CCSD(T)//ωB97X-D3(BJ) predicts that the gas-phase reaction e + OAc → CH3⁺ + CO2 + 2e (parent molecule: the neutral radical of the acetato ligand) (remark: not checked against measurements) has a thermochemical onset at 0 K of 9.13 eV.
transition-state theory on r2SCAN+rVV10 gives TiCl4 adsorbed on bare TiN(100) (1.16 nm² cell) (remark: not checked against measurements) a molecular desorption activation energy from the local Arrhenius slope at 250 °C of 4.28 eV, a log10 A (s⁻¹), molecular desorption, 250 °C of 18.5, a common logarithm of k_des in s⁻¹ for the molecularly adsorbed species leaving intact at 150 °C of -32.5, a common logarithm of k_des in s⁻¹ for the molecularly adsorbed species leaving intact at 250 °C of -22.7, a common logarithm of k_des in s⁻¹ for the molecularly adsorbed species leaving intact at 350 °C of -16.1 and a common logarithm of k_des in s⁻¹ for the molecularly adsorbed species leaving intact at 450 °C of -11.4.
HISS + transition-state theory with a kT/h prefactor gives a Si•(Si₂O) dangling bond near the SiO2/Si0.75Ge0.25(001) interface with the Si0.75Ge0.25 held to the Si in-plane lattice (0.7 Å into the Si0.75Ge0.25 from interface 2, total charge 0, reaction: Si• + H2O → Si-OH + H) (remark: one path at one site in one model; the released atom ends up bonded, not free; an end point may not be fully relaxed; more than one step, with one saddle converged; not checked against measurements) a log10 of the ZPE-corrected reverse rate constant in s⁻¹ at 125 °C of -3.8 and a log10 of the ZPE-corrected reverse rate constant in s⁻¹ at 400 °C of 3.3.
RPBE//rev-vdW-DF2 gives Ta(NH2)(HI)I3 adsorbed on N-terminated ε-TaN(10-11) (remark: the same calculation in rev-vdW-DF2 missed its lab check; some starts fell apart, so it may be short-lived) an energy of formation from Ta(s), HI(g), NH3(g) and H2(g) of -5.03 eV.
transition-state theory on rev-vdW-DF2//r2SCAN+rVV10 gives the reaction C6H15OSi* + H* → C6H16OSi at a full inhibitor layer of butyl(dimethylamino)dimethylsilane (bound by SiMe2(nBu)(NMe2) + H* → SiC6H15* + C2H7N; 2.5 per nm²) on non-crystalline HfO2 with 6.7 surface OH groups per square nanometer (1.19 nm² supercell) (remark: r2SCAN+rVV10 missed its lab check on layers' densities and losses; crowded by its periodic images; one patch of a glass that a learned potential made; other bonds change too; the loss may only thin the layer) a log₁₀ of the net reaction rate per surface site (s⁻¹) at 150 °C, side reactions ignored of 5.1, a log₁₀ of the net reaction rate per surface site (s⁻¹) at 250 °C, side reactions ignored of 8.1, a log₁₀ of the net reaction rate per surface site (s⁻¹) at 350 °C, side reactions ignored of 10.1 and a log₁₀ of the net reaction rate per surface site (s⁻¹) at 450 °C, side reactions ignored of 11.0.
TASK on r2SCAN geometries gives P-4m2 Si3Ge doped with 1.5×10²¹ cm⁻³ In (4.17% of the Si sites) (ordered alloy, periodic array of neutral dopants, site beside 2 Si and 2 Ge, at the undoped r2SCAN lattice, site symmetry mm2, no spin-orbit coupling) (remark: not checked against measurements; another form is close in energy, and other methods may prefer it) a free-hole-to-acceptor ratio p/N_A of 1.
transition-state theory on ωB97M-V//PBE0-D3(BJ) gives the gas-phase reaction S(OMe)2 → SH(OMe) + HCHO (remark: not checked against measurements; spin-contaminated) a log10 of the high-pressure-limit rate constant in s⁻¹ at 200 °C of -25.1, a log10 of the high-pressure-limit rate constant in s⁻¹ at 300 °C of -18.4 and a log10 of the high-pressure-limit rate constant in s⁻¹ at 400 °C of -13.7.
RPBE on rescaled rev-vdW-DF2 geometries predicts that substitutional Sn at a top-layer Si site of the Si-terminated IrSi(011) surface (crystal axes b, a, c in order of increasing length) (remark: the same calculation in rev-vdW-DF2 missed its lab check on pure metals; reference state: a whole plane shifted sideways, so it may depend on the slab's size) has an energy of segregation from the corresponding site 4.5 Å deep to this site (negative if favorable) of -1.24 eV.
r2SCAN gives gallium mononitride [P63mc, No. 186] (WZ, (11-20)[0001] shear loading, other σ_ij = 0) (remark: on a k-mesh that may miss the band edges; past the first instability in r2SCAN) a computed E_gap (shear strain = 35%) of 0.60 eV, a computed E_gap (shear strain = 36.8%) of 0.53 eV, a computed E_gap (shear strain = 38.5%) of 0.48 eV and a computed E_gap (shear strain = 39.4%) of 0.48 eV.
HSE06-D3(BJ)//r2SCAN+rVV10 gives the reaction Zr* + 4 F* + 2 NH3(g) → Zr vacancy + ZrF2(NH2)2(g) + 2 HF(g) at a top Zr atom (originally bonded to 6 F) on (100)-oriented β-ZrF4 surface (1.54 nm² surface cell) (remark: r2SCAN+rVV10 missed its lab check on which materials etch) an energy change of the overall reaction per etched atom of 5.49 eV.
r2SCAN+rVV10//rev-vdW-DF2 gives the conversion of surface-bound CH3C(CH2)CH2 to tmm and atomic hydrogen adsorbates on ruthenium (0001) (tmm: trimethylenemethane) (remark: not checked against measurements) an energy of reaction with all species adsorbed separately of -0.50 eV.
HSE06 predicts that Li2Pt [P6/mmm, No. 191] (remark: not checked against measurements; the lattice has imaginary phonons at 295 K in one or more functionals) has a S_F, summed over both spins of 23.0 Å⁻², an average Fermi velocity of 11.0 ×10⁵ m/s and an electronic density of states at the Fermi energy, N(E_F) of 0.186 states/(eV atom).
r2SCAN-D4//PBE0-D3(BJ) predicts that the gas-phase reaction Ru(MeCp)(dmpd) + NH3 → Ru(dmpd)(NH2) + MeCpH (dmpd: 2,4-dimethylpentadienyl) (remark: not checked against measurements; the saddle lies below the separated products; the barrier from the reactants' complex may be much higher) has an enthalpy of activation at 298 K (one step, relative to separated reactants) of 155.8 kJ mol⁻¹.
ωB97M-V//ωB97X-D3(BJ) gives the gas-phase dissociation Mo(O)Et⁺ (rearranged) → MoO⁺ + C2H5 (remark: not checked against measurements; a ground state's spin is unsure) a D(0 K) of 3.20 eV.
PBEsol gives BN [F-43m] an on-site IFC of N (isotropic) of 37.6 eV/Å².
r2SCAN molecular dynamics gives a lattice N atom given an initial recoil energy in aluminium nitride [P63mc, No. 186] (wurtzite, PKA bonded to 4 Al, 192-atom supercell at 0 K, recoil direction [-1 0.57 0.43 0.55], 33° from the direction to a bonded neighbor, impact parameter 1.0 Å with the Al atom 1.6 Å ahead, single trajectory at a PKA energy of 20.6 eV) a distance between the recoiling atom and its original site 292.05 fs into the recoil of 4.41 Å.